First-principles data

| Formula | Space group | Method | Result |
|---|---|---|---|
| TaNb2V intermetallic | No. 123 | r2SCAN | V_zz(Ta) -1.47 ×10²¹ V/m²; EFG asymmetry parameter η at the Ta site 0.00; abs(C_Q) for Ta 112 MHz; frequency of the uppermost Ta NQR line 24.1 MHz; V_zz(Nb) 0.69 ×10²¹ V/m²; EFG asymmetry parameter η at the Nb site 0.00 |
| Cs3In2PuBr9 (cesium indium plutonium bromide) | No. 12 | r²SCAN+rVV10 | magnetization M 0.00 μ_B/atom |
| CsBeP (cesium beryllium phosphide) | No. 129 | r²SCAN+rVV10 | mean imaginary part of the interband dielectric function from 800 to 2500 nm 3.6 |
| Ag4Zn intermetallic | No. 166 | r2SCAN | color coordinate L* 95; CIELAB a* -1; b* coordinate in CIELAB colour space 4; colour coordinate C* (CIELAB) 4 |
| TiRhZn | P4mm | r2SCAN | Ti–Rh nearest-neighbor distance 2.58 Å; first-neighbor distance r(Zn–Zn) 2.61 Å |
| Rb3La2InS6 (rubidium lanthanum indium sulfide) | No. 12 | r²SCAN+SOC | valence-band spin-splitting energy 0.00 meV; linear-in-k valence-band spin-splitting parameter 0.00 eV Å; spin splitting Δ_CB 0.00 meV; spin-splitting strength α in the conduction band 0.00 eV Å |
| Ti5CuZn2 intermetallic | No. 139 | r2SCAN | heat of formation -0.10 eV per atom |
| La3Ge2Si2 | C2/m | r2SCAN | ρλ product along the least favorable axis 40.2 ×10⁻¹⁶ Ω m² |
| RbTiNbO5 | Pnma | r2SCAN | effective hole mass parallel to b 2.9 mₑ; hole mass along the a-axis 10 mₑ |
| Dy5Pd2In4 | Pbam | r2SCAN | occupation n_5p per In atom 2.3; centroid of the occupied In 5p PDOS (E_F = 0) -2.17 eV |
| Ba2MgRh intermetallic | No. 160 | r²SCAN+rVV10 | ħω_p (intraband, unscreened) 2.46 eV; minimum unscreened plasma energy over polarizations 2.28 eV; first (lowest) plasmon energy 6.29 eV; −Re(ε)/Im(ε) at a wavelength of 633 nm 0.07; solar absorptance of an opaque sample 48 %; daylight transmission at 10 nm thickness 34 % |
| HfCoIn intermetallic | No. 189 | r2SCAN | magnetization M 0.11 μ_B/atom |